Calculated properties

crystal, space group, functional, result
GaI6In2Tl3, C2/m, r²SCAN+rVV10, minimum gallium–iodine bond distance d_min 3.28 Å; minimum indium–iodine bond distance d_min 3.41 Å; minimum thallium–iodine bond distance d_min 3.44 Å
Al4GaW, P6_322, DFT-r2SCAN, minimum gallium–aluminum bond distance d_min 2.72 Å; minimum tungsten–aluminum bond distance d_min 2.72 Å; nearest-neighbour spacing d(Al–Al) 2.74 Å